Simulation summary

disordered RuO₂ layer with 3.8 OH per nm² on Ru(0001), modelling ruthenium's native oxide, vs. non-crystalline SiO₂ with 4.1 OH per nm², initial uptake of tetrakis(ethylmethylamido)hafnium with no inhibitor, precursor at 10 Pa by transition-state theory on optB88-vdW//r²SCAN+rVV10 (no better than guessing on published processes) (remark: r2SCAN+rVV10 missed its lab check on sticking probabilities; first steps on ideal surfaces, not a film's selectivity; one patch of a glass that a learned potential made; the slab has a lower form; this approach missed its lab check on selectivity; uptake on SiO2 may be too high; uptake on oxidised Ru may be too high) => lg of the uptake rate on surface-oxidised Ru relative to that on SiO₂, at 150 °C 0.0, lg of the uptake rate on surface-oxidised Ru relative to that on SiO₂, at 250 °C 0.0, lg of the uptake rate on surface-oxidised Ru relative to that on SiO₂, at 350 °C 0.0